We ran HSE06-D3//r2SCAN+rVV10 on atomic F adsorbed on bare α-quartz SiO2(0001), closed by siloxane bridges (areal density of adsorbates: 0.70 nm⁻²) (remark: not checked against measurements; a bond of the surface opens) and found that its adsorption energy, defined as E(adsorbate/surface) − E(surface) − E(free adsorbate) is -1.83 eV and its E_ad referenced to 0.5 F₂ is -1.06 eV.

When Si₂Cl₆ adsorbed on the Si-precovered (2.6 nm⁻²), Ni/Si-terminated (111) surface of NiSi (simulation cell of 1.16 nm² in the surface plane) is calculated with rev-vdW-DF2 (remark: this method missed its lab check on clean surfaces), the energy of adsorption (negative = exothermic) is -0.54 eV and the ΔΔE_ads vs. clean surface (positive = weaker binding) is 0.01 eV.

We ran HSE06-D3//r2SCAN+rVV10 on atomic H adsorbed on Si(110), with one H on each top Si atom (areal density of adsorbates: 0.80 nm⁻²) (remark: not checked against measurements; at best metastable, as a reacted form is lower in r2SCAN+rVV10; a bond of the surface opens) and found that its adsorption energy, defined as E(adsorbate/surface) − E(surface) − E(free adsorbate) is -0.87 eV and its E_ad referenced to 0.5 H₂ is 1.40 eV.

We ran r2SCAN+rVV10 on H₂O on amorphous Ta₂O₅ with 4.7 OH/nm² (intact molecule, surface coverage 0.79 nm^-2) (remark: not checked against measurements; one small patch, and a learned potential made the glass; the surface is metastable, as it has a lower form) and found that its adsorption energy, defined as E(adsorbate/surface) − E(surface) − E(free adsorbate) is -0.82 eV.

We ran RPBE//rev-vdW-DF2 on SiCl₄ adsorbed on the Ir(111) surface (remark: the same calculation in rev-vdW-DF2 missed its lab check) and found that its energy of adsorption (negative = exothermic) is 0.40 eV and its formation energy taking HCl(g), SiH₄(g) and H₂(g) as reference states is -2.35 eV.

When Si₂H₆ adsorbed on a freestanding MoS₂ monolayer with one S vacancy per 16 top-layer S sites (intact molecule, surface coverage 0.72 nm^-2) is calculated with RPBE-D3//r2SCAN+rVV10 (remark: not checked against measurements; at best metastable, as a reacted form is lower in r2SCAN+rVV10), the adsorption energy, defined as E(adsorbate/surface) − E(surface) − E(free adsorbate) is -0.40 eV.

We ran rev-vdW-DF2 on adsorbed Al(CH₃)₃ on an Al₃Sc(111) surface terminated by aluminum and scandium and already carrying 2.5 acetylacetonate ligands per square nanometer (2.03 nm² cell, acac: acetylacetonate) (remark: this method missed its lab check on clean surfaces; the layer rearranges into a higher form than its reference, and a lower one may exist) and found that its energy of adsorption (negative = exothermic) is -0.89 eV.

When HNO₃ on hydroxylated α-Al₂O₃(0001) with 15.3 bridging OH per nm² (intact molecule, surface coverage 0.73 nm^-2) is calculated with ωB97M-V//r2SCAN+rVV10 (remark: not checked against measurements), the adsorption energy, defined as E(adsorbate/surface) − E(surface) − E(free adsorbate) is -0.99 eV.

When CH₂CO adsorbed on the Ru(0001) surface is calculated with rev-vdW-DF2 (remark: this method missed its lab check), the energy of adsorption (negative = exothermic) is -2.08 eV and the formation energy taking CH₄(g), H₂O(g) and H₂(g) as reference states is 1.78 eV.

When Mo(N(CH3)2)4 adsorbed on Si-terminated tetragonal MoSi2(112) precovered with 15.7 Si per nm² (simulation cell of 1.65 nm² in the surface plane) is calculated with RPBE//rev-vdW-DF2 (remark: the same calculation in rev-vdW-DF2 missed its lab check on clean surfaces; the surface itself rearranges; the layer rearranges into a lower form than its reference; an adsorbed state may be short-lived; the search may have missed a lower arrangement of the layer; the layer is metastable), the energy of adsorption (negative = exothermic) is -0.32 eV.

When GeH₄ adsorbate on dimerized Si₀.₅Ge₀.₅(100), 2×1 reconstruction, every dimer atom carrying exactly one H (intact molecule, surface coverage 0.82 nm^-2) is calculated with RPBE-D3//r2SCAN+rVV10 (remark: not checked against measurements; one random arrangement of the alloy), the adsorption energy, defined as E(adsorbate/surface) − E(surface) − E(free adsorbate) is -0.20 eV.

When NH3 adsorbed on GaN(10-10), with one OH on each top Ga and one H on each top N (coverage 1.01 per nm², intact) is calculated with HSE06-D3//r2SCAN+rVV10 (remark: not checked against measurements), the adsorption energy, defined as E(adsorbate/surface) − E(surface) − E(free adsorbate) is -0.53 eV.

When Al/Ni-terminated NiAl(110) with adsorbed cyclo-C(CH₂CH₃)CH₂CH₂CH₂CH is calculated with optB88-vdW//rev-vdW-DF2 (remark: the same calculation in rev-vdW-DF2 missed its lab check), the energy of adsorption (negative = exothermic) is -0.81 eV and the ΔE_f [CH₄(g)/H₂(g) reference] is 5.06 eV.

We ran vdW-DF2 on TaF₅/TiN(100), clean surface (intact molecule, surface coverage 0.86 nm^-2) (remark: the same calculation in r2SCAN+rVV10 missed its lab check; counts from the monomer, though the vapour can be largely dimers) and found that its adsorption energy, defined as E(adsorbate/surface) − E(surface) − E(free adsorbate) is -3.13 eV.

When NiCp2 adsorbed on hydroxylated monoclinic HfO2(-111), with 2.3 terminal OH and 2.3 bridging OH per nm² (intact molecule, surface coverage 0.76 nm^-2) is calculated with RPBE-D3//r2SCAN+rVV10 (remark: not checked against measurements), the adsorption energy, defined as E(adsorbate/surface) − E(surface) − E(free adsorbate) is -0.73 eV.

When AlEt3 adsorbed on bare W(110) (intact molecule, surface coverage 0.88 nm^-2) is calculated with vdW-DF2 (remark: the same calculation in r2SCAN+rVV10 missed its lab check; counts from the monomer, though the vapour can be largely dimers; at best metastable, as a reacted form is lower in r2SCAN+rVV10), the adsorption energy, defined as E(adsorbate/surface) − E(surface) − E(free adsorbate) is -1.08 eV.

When F-precovered Mo(110) (7.1 F per nm²) with adsorbed SiH₄ (simulation cell of 1.12 nm² in the surface plane) is calculated with RPBE//rev-vdW-DF2 (remark: the same calculation in rev-vdW-DF2 missed its lab check on clean surfaces; the layer rearranges into a higher form than its reference, and a lower one may exist; an adsorbed state may be short-lived; it may split as it lands), the energy of adsorption (negative = exothermic) is -0.78 eV and the ΔΔE_ads vs. clean surface (positive = weaker binding) is 1.04 eV.

We ran RPBE-D3//r2SCAN+rVV10 on SiH3(NMe2) adsorbed on bare rutile TiO2(110) (intact molecule, surface coverage 0.87 nm^-2) (remark: not checked against measurements; depends on the slab's thickness; at best metastable, as a reacted form is lower in r2SCAN+rVV10) and found that its adsorption energy, defined as E(adsorbate/surface) − E(surface) − E(free adsorbate) is -1.08 eV.

We ran r2SCAN+rVV10//rev-vdW-DF2 on MoOBr on Si-terminated Mo₃Si(110) (remark: the same calculation in rev-vdW-DF2 missed its lab check) and found that its energy of adsorption (negative = exothermic) is -5.16 eV and its E_f (vs. Mo(s), HBr(g), H₂O(g), H₂(g)) is -1.97 eV.

When [AlBr(CH₃CH(CH₂)CH₃)2] adsorbed on Al₃Ti(110) terminated by a layer of Al atoms is calculated with optB88-vdW//rev-vdW-DF2 (remark: the same calculation in rev-vdW-DF2 missed its lab check; some starts fell apart, so it may be short-lived), the energy of adsorption (negative = exothermic) is -1.44 eV and the E_f (vs. Al(s), HBr(g), CH₄(g), H₂(g)) is 2.34 eV.

When HF(ads) on diamond(111) with one C–H bond per topmost C atom (intact molecule, surface coverage 1.14 nm^-2) is calculated with rev-vdW-DF2//r2SCAN+rVV10 (remark: not checked against measurements), the adsorption energy, defined as E(adsorbate/surface) − E(surface) − E(free adsorbate) is -0.10 eV.

We ran r2SCAN+rVV10//rev-vdW-DF2 on HCN adsorbed on Co/Si-terminated CoSi(100) (remark: the same calculation in rev-vdW-DF2 missed its lab check; the slab's lower magnetic state isn't used) and found that its energy of adsorption (negative = exothermic) is -1.48 eV and its formation energy taking CH₄(g), NH₃(g) and H₂(g) as reference states is 2.10 eV.

We ran HSE06-D3//r2SCAN+rVV10 on SiCl₄ on the bare surface of amorphous InGaZnO₄ (intact molecule, surface coverage 0.86 nm^-2) (remark: not checked against measurements; one small patch, and a learned potential made the glass; at best metastable, as a reacted form is lower in r2SCAN+rVV10) and found that its adsorption energy, defined as E(adsorbate/surface) − E(surface) − E(free adsorbate) is -1.50 eV.

When SiHBr3 adsorbed on Si-terminated HfSi(210) (axes b < c < a) is calculated with optB88-vdW//rev-vdW-DF2 (remark: the same calculation in rev-vdW-DF2 missed its lab check; some starts fell apart, so it may be short-lived), the energy of adsorption (negative = exothermic) is -2.04 eV and the formation energy taking HBr(g), SiH₄(g) and H₂(g) as reference states is -4.40 eV.

When SiCl₄ adsorbed on Ge(100)-(2×1) with one OH and one H per dimer, all OH on the same side of the row (intact molecule, surface coverage 0.78 nm^-2) is calculated with HSE06-D3//r2SCAN+rVV10 (remark: not checked against measurements; at best metastable, as a reacted form is lower in r2SCAN+rVV10), the adsorption energy, defined as E(adsorbate/surface) − E(surface) − E(free adsorbate) is -0.60 eV.

We ran vdW-DF2 on GaMe3/Co(0001) (bare surface) (intact molecule, surface coverage 1.19 nm^-2) (remark: the same calculation in r2SCAN+rVV10 missed its lab check; at best metastable, as a reacted form is lower in r2SCAN+rVV10) and found that its adsorption energy, defined as E(adsorbate/surface) − E(surface) − E(free adsorbate) is -0.47 eV.

When ZnCl₂ adsorbed on fluorinated bixbyite In₂O₃(111) with 10.1 F per nm² (intact molecule, surface coverage 0.56 nm^-2) is calculated with ωB97M-V//r2SCAN+rVV10 (remark: not checked against measurements; one of several forms of this termination), the adsorption energy, defined as E(adsorbate/surface) − E(surface) − E(free adsorbate) is -2.01 eV.

We ran r2SCAN+rVV10 on InMe3 adsorbed on hydroxylated bixbyite Y2O3(111), with 3.1 bridging OH per nm² (intact molecule, surface coverage 0.52 nm^-2) (remark: not checked against measurements) and found that its adsorption energy, defined as E(adsorbate/surface) − E(surface) − E(free adsorbate) is -1.96 eV.

When AlCpI2 adsorbed on Al/Ir-terminated IrAl(110) is calculated with rev-vdW-DF2 (remark: this method missed its lab check; some starts fell apart, so it may be short-lived), the energy of adsorption (negative = exothermic) is -3.65 eV and the E_f (vs. Al(s), CH₄(g), HI(g), H₂(g)) is 0.23 eV.

We ran vdW-DF2 on SiH₂Cl₂ on clean CoSi₂(111) with a Si-Co-Si trilayer termination (intact molecule, surface coverage 0.91 nm^-2) (remark: not checked against measurements; at best metastable, as a reacted form is lower in r2SCAN+rVV10) and found that its adsorption energy, defined as E(adsorbate/surface) − E(surface) − E(free adsorbate) is -0.33 eV.

We ran HSE06-D3//r2SCAN+rVV10 on SiHCl₃ on the wurtzite ZnO(101̄0) facet, hydroxylated with 3.0 terminal and 3.0 bridging OH per nm² and carrying 3.0 H₂O per nm² (intact molecule, surface coverage 0.75 nm^-2) (remark: not checked against measurements; at best metastable, as a reacted form is lower in r2SCAN+rVV10; a bond of the surface opens) and found that its adsorption energy, defined as E(adsorbate/surface) − E(surface) − E(free adsorbate) is -1.16 eV.

When AlMe2Cl adsorbed on hydroxylated β-Ga2O3(010), with 5.8 terminal OH and 5.8 bridging OH per nm² (intact molecule, surface coverage 0.73 nm^-2) is calculated with RPA+rSE@PBEsol//r2SCAN+rVV10 (remark: not checked against measurements; counts from the monomer, though the vapour can be largely dimers), the adsorption energy, defined as E(adsorbate/surface) − E(surface) − E(free adsorbate) is -1.95 eV.